r2SCAN+rVV10 gives a Pbcn ZrO2 (110) slab in vacuum (4 cation layers) (indexed on a 5.0 × 5.6 × 5.2 Å cell, with 3 H2O taken up on each face per 39 Å² cell) (remark: not checked against measurements; the Pbcn crystal isn't quite a minimum; the bare film is only metastable; it may have no barrier to the lower form; some molecules are loosely bound and turn easily; sensitive to the arrangement of H; only metastable) an ionisation potential shift relative to the clean slab (measured from the bulk valence band maximum, averaged over the two faces) of 0.73 eV.
r2SCAN+rVV10 predicts that a free-standing (010) film of 6 cation layers cut from polar orthorhombic (Pca21) HfO2 (polar axis c, with 2 NH3 taken up on each face per 26 Å² cell) (remark: not checked against measurements; the bare film is only metastable; sensitive to the arrangement of H) has an ionisation potential shift relative to the clean slab (measured from the bulk valence band maximum, averaged over the two faces) of -3.33 eV.
one-shot HSE06 on r2SCAN+rVV10 orbitals and geometries predicts that a free-standing (100) film of 6 cation layers cut from antipolar orthorhombic (Pbca) Hf0.5Zr0.5O2 (indexed on a 10.0 × 5.2 × 5.1 Å cell, Hf and Zr in alternate planes, with 2 HCl taken up on each face per 27 Å² cell) (remark: not checked against measurements; the bare film is only metastable; sensitive to the arrangement of H) has an ionisation potential shift relative to the clean slab (measured from the bulk valence band maximum, averaged over the two faces) of 1.01 eV.